{"compound": "CH3(ads) on Rh(211)", "system": "1.07 nm² surface supercell", "method": "rev-vdW-DF2", "mean adsorption energy per adsorbate at 10.3 per nm² (negative values mean binding) [eV]": -1.84}
{"compound": "an O vacancy near the interface of amorphous Al2O3 on amorphous InGaZnO4", "system": "2.5 Å into the amorphous InGaZnO4 from interface 2", "method": "DFT (r2SCAN)", "remark": "one site in one model; one charge is only metastable; the glass itself may hold the carrier; a nearby site is lower; a lower state of another sort isn't counted; a lower structure may be missing; the same calculation in HSE06 missed its lab check", "+2/+1 trap level above the valence band edge of amorphous InGaZnO4 [eV]": 2.25}
{"compound": "Si(100)-(2×1), with one H on each dimer atom", "system": "C atom (in C5H5Co; bonded to H, 2 C and Co; one of 5 alike) of the adsorbed product of the step Si-H* + CoCp2 → Si-Co(C5H5)* + CpH, coverage 0.85 per nm²", "method": "r²SCAN+rVV10", "remark": "the product may have lower forms", "d_C-H [Å]": 1.08, "smallest bond length d(C–C) [Å]": 1.42, "upper end of the C–C bond-length range [Å]": 1.44, "d_C-Co [Å]": 2.07, "vertical distance above the highest heavy atom of the adsorbate-free surface [Å]": 2.9}
{"compound": "the gas-phase dissociative ionization e⁻ + AlMe(OtBu) → Al(OtBu) + CH3⁺ + 2 e⁻", "method": "ωB97M-V//ωB97X-D3(BJ)", "remark": "not checked against measurements", "Eth (thermochemical, 0 K) [eV]": 10.97}
{"compound": "In-Ga-Zn oxide (amorphous, 1:3:6 metal atomic ratio)", "system": "O atom (bonded to 1 In, 2 Ga and 1 Zn; to 1 In and 2 Ga without the defect; 3.69 Å from the defect) at an O vacancy (charge +2; the missing O was bonded to 2 In, 1 Ga and 1 Zn; nearest metals In at 2.0 Å, Zn at 2.2 Å, Ga at 2.3 Å, In at 2.7 Å and Zn at 3.3 Å)", "method": "DFT (r2SCAN)", "remark": "not checked against measurements; a learned potential made the glass; includes a lasting rearrangement of the glass; without the cell's charged background, about 0.2 eV higher per unit of positive charge; with the core hole its sign may differ", "O 1s binding energy shift in the initial-state approximation, relative to the O mean in the pristine film [eV]": 0.40, "O 1s binding energy shift in the initial-state approximation, relative to the same atom without the defect [eV]": 0.42}
{"compound": "polar Pca2₁ phase of ZrO2 with 6.25 cat.% Ce", "system": "Zr30Ce2O64 SQS supercell, one configuration, matched to the polar phase's (001) plane at -3% biaxial strain, own lowest-energy orientation", "method": "DFT (r2SCAN)", "remark": "not checked against measurements", "calculated Eg (counting any defect levels) [eV]": 2.5}
{"compound": "LaRuGe3", "space_group": "I4mm", "system": "r2SCAN structure", "method": "PBEsol + Boltzmann transport with a constant mean free path", "remark": "the same calculation in r2SCAN missed its lab check", "effective carrier density derived from the magnitude of the averaged Hall coefficient at 295 K [×10²² cm⁻³]": 10.1, "Hall mobility μH at 295 K per nanometer of mean free path [cm²/Vs]": 0.335}
{"compound": "F on O's site in amorphous Ga-Zn oxide (Ga:Zn = 1:5)", "system": "at an O site originally bonded to Zn at 1.96 Å, Zn at 2.00 Å, Zn at 2.02 Å, Zn at 2.03 Å, Fermi level at the conduction band minimum, against ½F2 and ½O2", "method": "HSE06 (relaxed in HSE06)", "remark": "a learned potential made the glass; not checked against measurements; one site in one model; the ion has left its site, so it's more like an interstitial near a neutral vacancy", "defect formation energy E^f[X^q] for q = -1 [eV]": 0.60}
{"compound": "amorphous SiCN:H dielectric whose H atomic fraction is 21% (represented by Si46N32C26H28)", "system": "reaction Si-C + HF → Si-F + H-C of one molecule with one Si-C bond, for one representative 1.91 Å Si–C bond, attacked Si coordinated by 2 N and 2 C, leaving C by 1 H and 3 Si, at 97°, 112° and 127° to the breaking bond", "method": "r²SCAN on r²SCAN+rVV10 geometries", "remark": "barely checked against measurements; the glass is a bond-switching model; this glass's gap and easiest reactions may be those of defects; probably about 0.2 eV too low, to judge by coupled cluster on molecules", "transition-state energy relative to the gas-phase molecule and pristine glass [eV]": 1.49, "activation energy Ea from the lowest-energy pre-reaction state at the bond [eV]": 1.94}
{"compound": "loss of neutral SiH3 from gas-phase Sb(SiH3)⁻ to give Sb⁻", "method": "ωB97M-V//ωB97X-D3(BJ)", "remark": "not checked against measurements", "E_diss at 0 K [eV]": 2.84}
{"compound": "a free-standing (-111) film of 8 cation layers cut from monoclinic (P21/c) Hf0.5Zr0.5O2", "system": "Hf and Zr in alternate planes, with 4 × (O replaced by 2 F) on each face per 44 Å² cell", "method": "r²SCAN+rVV10", "remark": "not checked against measurements", "mean M–(μ_3-O) bond distance on the face with the higher vacuum energy level [Å]": 2.06, "mean QTAIM charge of O coordinated by 3 cations at the surface with the higher vacuum level [e]": -1.26, "mean M–(μ_4-O) bond distance on the face with the higher vacuum energy level [Å]": 2.20, "mean QTAIM charge of O coordinated by 4 cations at the surface with the higher vacuum level [e]": -1.33}
{"compound": "amorphous RuO2 film on Ru(0001) bearing 3.8 OH/nm² (model of the native oxide on Ru)", "system": "reaction O-H* + HfCl4 → O-HfCl3* + HCl at a full inhibitor layer of acetic acid (bound by AcOH + OH* → C2H3O2* + H2O; 3.8 per nm²), less one molecule per cell,, lateral cell area 1.57 nm², under 10 Pa of gas", "method": "transition-state theory on r²SCAN+rVV10", "remark": "not checked against measurements; from a constrained structure, not a true saddle; one patch of a glass that a learned potential made; other bonds change too; the reference layer relaxed to a lower form; the true top may be higher; with estimated vibrations", "log10 of the net rate per site in s⁻¹ at 150 °C, for this reaction in the absence of competing ones": 4.0, "log10 of the net rate per site in s⁻¹ at 250 °C, for this reaction in the absence of competing ones": 4.1, "log10 of the net rate per site in s⁻¹ at 350 °C, for this reaction in the absence of competing ones": 4.1}
{"compound": "a bilayer of MoSSe (S-Mo-Se from the bottom) on WSe2 with its upper layer shifted 1/6 of the cell's long diagonal from AbA AbA stacking", "system": "sites lettered from the bottom, anions in capitals, strained to a common lattice, AbA BcB is at 1/3", "method": "r²SCAN+rVV10", "remark": "not checked against measurements", "energy relative to AbA BcB stacking [meV per unit cell]": 48.82, "interlayer gap Δz between the interfacial atomic planes [Å]": 3.519, "potential step (top vacuum minus bottom vacuum) [mV]": 636.0}
{"compound": "H_i defect in amorphous In-Zn oxide, cation ratio In:Zn = 1:3", "system": "sample-averaged", "method": "DD-PBE0", "remark": "a learned potential made the glass; the activation energy is too high, to judge by measurements", "long-range migration barrier from the lowest-energy site, charge state +1 [eV]": 1.41}
{"compound": "gas-phase PbF homolysis to Pb and F", "method": "PBE0-D3(BJ)//ωB97X-D3(BJ)", "remark": "not checked against measurements; an atom's spin-orbit lowering may be too small", "ΔE_diss(0 K) [eV]": 4.03}
{"compound": "hydroxylated m-HfO2(-111) with 2.3 terminal and 2.3 bridging OH/nm²", "system": "etch step *Hf + *OH + HF(g) → *Hf-F + H2O(g) (HF turning OH into H2O), surface unit cell of 1.31 nm²", "method": "ωB97M-V//r²SCAN+rVV10", "remark": "not checked against measurements; a barrierless path may exist; a better way to the gas may need less; a higher saddle may lie on the way; a lower path may exist; the saddle covers only a later part of the step", "effective barrier including desorption, defined as the largest rise from any state to a later state [eV]": 1.16}